Ir on BP(110)
functional: r2SCAN with HSE06 band edges
remark: this method failed a lab check: a barrier's change between two contacts on one III–V crystal; this method failed a lab check: a barrier's change between two nitrides or other such compounds on Si or Ge
Schottky barrier Φ<sub>n</sub>: 1.31 eV
Schottky barrier Φ<sub>p</sub>: 0.64 eV

Ru(0001)/1L-MoSSe (Se side down) contact
functional: r2SCAN+rVV10
work of separation without relaxation: 1.395 J m-2
interfacial spacing: 2.432 Å
WF of the contact: 5.158 eV
change in vacuum level upon adsorption of the 2D material: 0.098 eV